Calculated properties

Within r2SCAN, Ba₂Fe₂O₅ [P1, #1] is found to have a modulus of rigidity of 44 GPa and a Young's modulus (Y) of 113 GPa.
Within HSE06, NaLiC₂O₄·8H₂O [P1̄, #2] is found to have a computed electronic band gap of 5.4 eV.
Cu₉Si₁₂CO₃₂F₆ [P1̄, #2] was studied in r2SCAN+U+rVV10, where its modulus of rigidity equals 27 GPa and its Young's modulus (Y) equals 71 GPa.
Within r2SCAN+U, Zn₇Fe₂₂O₄₀ [Cm, #8] is found to have an incompressibility of 172 GPa.